{"compound": "N adatom defect in free-standing monolayer MoSi2N4", "method": "r2SCAN+rVV10", "stable charge state at midgap Fermi level [e]": -1}
{"compound": "aq. reaction producing Si(OH)3(ONH2) + GeH4 from NH2OH + Si(OH)3(GeH3)", "system": "un-ionized molecules at 1 M in pure water, without explicit solvation", "method": "LC-ωPBE-D3(BJ)/SMD//B3LYP-D4", "remark": "checked against only a few measurements", "Gibbs free energy change for the reaction at 25 °C [kJ mol⁻¹]": -87.4}
{"compound": "β-Ga2O3", "space_group": "C2/m", "system": "Sn on Ga's site next to Zn on Ga's site, in its lowest form at each charge", "method": "HSEsol", "remark": "the pair may not be bound; the supercell may bias an open shell's anisotropy; not checked against measurements", "lowest eigenvalue of the elastic dipole tensor in charge state +2, with the Fermi level at the VBM (positive for lattice expansion) [eV]": 10.0, "intermediate principal value of the elastic dipole tensor (positive = expansive) for charge state +2, Fermi level at the VBM [eV]": 14.6, "largest eigenvalue of the defect force-dipole tensor at charge +2, with the Fermi level at the valence band edge (positive when the defect expands the lattice) [eV]": 16.0}
{"compound": "6-atom palladium cluster on the (111) surface of iridium", "system": "most favorable adsorption geometry found, cluster unreacted with the surface", "method": "r2SCAN+rVV10", "remark": "this method missed its lab check; a larger cell may hold a lower, longer shape; this method wrongly makes the bulk metal magnetic", "formation energy per atom relative to the bulk metal [eV]": 0.12}
{"compound": "HfO2/SiO2 gate stack on Si0.75Ge0.25(001) biaxially strained to Si", "system": "Si dangling bond (backed by two Ge and one Si) with added S (charge -1; 0.2 Å into the Si0.75Ge0.25 from the Si0.75Ge0.25/SiO2 interface at the channel's lower face; nearest its centre are S at 1.1 Å, Si at 1.1 Å and Si at 2.5 Å) in a stack", "method": "PBEsol on HSE06 geometries", "remark": "atoms' shifts narrowly missed their lab check; one small model of the interface; the alloy is an ordered stand-in", "initial-state O 1s XPS shift produced by the defect at a single atomic site 3.3 Å from its center [eV]": -0.36, "defect-induced initial-state O 1s binding-energy shift for one atom 3.5 Å from the defect center (lower-valued of 2 site types at that distance) [eV]": -0.23, "defect-induced initial-state O 1s binding-energy shift for one atom 3.5 Å from the defect center (higher-valued of 2 site types at that distance) [eV]": 0.04, "initial-state O 1s XPS shift produced by the defect at a single atomic site 3.6 Å from its center [eV]": 0.12, "initial-state Si 2p XPS shift produced by the defect at a single atomic site 3.9 Å from its center [eV]": -0.18, "initial-state O 1s XPS shift produced by the defect at a single atomic site 4.0 Å from its center [eV]": 0.03}
{"compound": "AlIr", "space_group": "No. 221", "system": "silicon at the aluminum position (Si_Al)", "method": "optB86b-vdW on r2SCAN geometries", "remark": "not checked against measurements", "Si impurity formation energy, referenced to bulk Si and bulk Al [eV]": 1.48}
{"compound": "amorphous In-Ga-O with In:Ga = 1:5", "system": "O atom (bonded to 1 In and 2 Ga; to 1 In and 3 Ga without the defect; 3.24 Å from the defect) at an O vacancy holding two H (charge 0; as two H on metals; the missing O was bonded to 3 Ga; nearest metals Ga at 2.0 Å, Ga at 2.1 Å, Ga at 2.5 Å, Ga at 3.4 Å and In at 3.5 Å)", "method": "LAK on r2SCAN geometries", "remark": "such values missed their lab check; a learned potential made the glass", "nuclear quadrupole coupling constant C_Q of ¹⁷O [MHz]": 3.83}
{"compound": "zirconium boride (ZrB2)", "space_group": "No. 191", "system": "Ti dissolved, chemical potentials bounded by the elemental phases or spontaneous vacancy formation, competing compounds not considered", "method": "r2SCAN", "remark": "this method missed its lab check; may not be converged with the cell's size; this route is in doubt", "equilibrium activation energy Q for diffusion via Zr vacancies in the Zr-rich limit, measured from its lowest-energy site [eV]": 10.98, "Q (V_Zr mechanism, equilibrium, B-rich, from the most stable site) [eV]": 7.78}